Computed values

Formula & Symmetry & Functional & Remark & Result \\
\hline
K₄Na₂Li₂Te₃Se & Fmm2 & DFT (r2SCAN) & doubtful & harmonic mean of the directional hole effective masses 0.814 m0 \\
Ge₃Si₁₁ & R3m & DFT (PBEsol) & - & harmonic mean of the directional hole effective masses 0.188 m0; VRH shear modulus G 59.75 GPa; isotropic Young's modulus in the Voigt–Reuss–Hill (VRH) scheme 146.3 GPa; stiffness matrix element C11 176.2 GPa; stiffness matrix element C12 49.84 GPa \\
AsSe2S3F & P1 & DFT (LDA) & - & harmonic mean of the directional hole effective masses 0.647 m0 \\
Al₇AsSb₆ & R3m & MS1 & - & harmonic mean of the directional hole effective masses 0.239 m0 \\
MgBeZn2Se4 & R3m & DFT (r2SCAN) & - & harmonic mean of the directional hole effective masses 0.411 m0 \\
Ba₂CaSrNb₂O₉ & P3̄m1 & DFT (PBEsol) & doubtful & harmonic mean of the directional hole effective masses 1.813 m0 \\
Na₂InGaH₄ & Amm2 & DFT (r2SCAN) & - & harmonic mean of the directional hole effective masses 0.246 m0 \\
Sn₂PbSiO₈ & Imm2 & DFT (r2SCAN) & - & harmonic mean of the directional hole effective masses 1.510 m0 \\
CAsO₃ & R3̄m & DFT (LDA) & - & harmonic mean of the directional hole effective masses 0.616 m0 \\
Sr₂HfO₃F₂ & P4/nmm & DFT (PBEsol) & - & harmonic mean of the directional hole effective masses 1.605 m0 \\
LiAsN2 & I-42d & DFT (r2SCAN) & - & harmonic mean of the directional hole effective masses 1.548 m0 \\
Cs2TlCl3 & Immm & DFT (PBEsol) & doubtful & harmonic mean of the directional hole effective masses 1.285 m0 \\
CaThF₆ & Fm3̄m & DFT (PBEsol) & doubtful & harmonic mean of the directional hole effective masses 1.923 m0 \\
LiRbK2OI2 & I4mm & DFT (r2SCAN) & doubtful & harmonic mean of the directional hole effective masses 1.818 m0 \\
Hf2SnGeO8 & Cmmm & DFT (LDA) & - & harmonic mean of the directional hole effective masses 1.712 m0 \\
Li4HfPtO6 & C2 & r²SCAN+D3(BJ)-ATM & doubtful & harmonic mean of the directional hole effective masses 2.492 m0 \\